First-principles data

Ti4N5H (#79), (130)-oriented surface by r²SCAN -> vacuum work function 3.35 eV
ZrAs2 (#58), (110)-oriented surface by r²SCAN -> vacuum work function 4.75 eV
PtTl (#191), (10-10)-oriented surface by r2SCAN+rVV10 -> vacuum work function 3.99 eV
Ho2Pt (#62), (011)-oriented surface by r²SCAN -> vacuum work function 2.90 eV
MgNiAl2 (P4/mmm), (110) surface, no spin by r²SCAN -> vacuum work function 4.07 eV
Ti10O19 (#12), (110)-oriented surface by GGA-PBEsol -> vacuum work function 4.42 eV
Lu2RuAl3 (#194), (21-30)-oriented surface by r²SCAN -> vacuum work function 3.70 eV
Zr3Ti2Si3 (Pnma), (111) surface by r²SCAN -> vacuum work function 3.76 eV
Sc2RuGa (Fm-3m), (311) surface by r²SCAN -> vacuum work function 3.59 eV
HfNiB (#62), (210)-oriented surface, treated as non-magnetic by r²SCAN -> vacuum work function 4.23 eV
MgZrSb2 (#166), (10-14)-oriented surface by r2SCAN+rVV10 -> vacuum work function 4.54 eV
L10 MnGa, (110)-oriented surface by r²SCAN -> vacuum work function 4.44 eV
MnNi2Al3 (#164), (11-21)-oriented surface by r²SCAN -> vacuum work function 4.08 eV
Ni3Ru2Al6 (#71), (011)-oriented surface, treated as non-magnetic by r²SCAN -> vacuum work function 4.02 eV
Zr6AgAu2 (Fmmm), (133) surface by r²SCAN -> vacuum work function 3.89 eV
Ta4RePt2 (#11), (001)-oriented surface by r²SCAN -> vacuum work function 4.72 eV
NaTaTe2 (P63/mmc), (10-13) surface by r²SCAN -> vacuum work function 3.67 eV
β-WB, (150)-oriented surface by GGA-PBEsol -> vacuum work function 4.82 eV
Ti2Fe3Zn (#164), (10-12)-oriented surface by r²SCAN -> vacuum work function 4.44 eV
Mg3Co2 (#213), (210)-oriented surface by r²SCAN -> vacuum work function 3.43 eV
Lu2AgZn (#225), (110)-oriented surface by r²SCAN -> vacuum work function 3.72 eV
Ti3Al6Ge (#65), (151)-oriented surface by GGA-PBEsol -> vacuum work function 4.27 eV
Sc2GeSe (#141), (101)-oriented surface by r²SCAN -> vacuum work function 3.70 eV
KCu5Si3 (Cmcm), (001) surface by GGA-PBEsol -> vacuum work function 2.54 eV
Ta6Sn3C4 (#187), (0001)-oriented surface by r²SCAN -> vacuum work function 4.94 eV
Rh9As8 (#225), (110)-oriented surface by r2SCAN+rVV10 -> vacuum work function 4.78 eV
La3Th2Si3C (#193), (11-20)-oriented surface by r²SCAN -> vacuum work function 3.23 eV
LaHg2Ga3 (#63), (001)-oriented surface by r²SCAN -> vacuum work function 4.06 eV
NbPtAl (#63), (130)-oriented surface by r²SCAN -> vacuum work function 4.52 eV
Hf3Pt (Pm-3n), (211) surface by r²SCAN -> vacuum work function 3.71 eV
Ti5Os8Ge3 (#221), (100)-oriented surface by r²SCAN -> vacuum work function 3.68 eV
Y6Pt7Cu (#148), (14-50)-oriented surface by r²SCAN -> vacuum work function 3.47 eV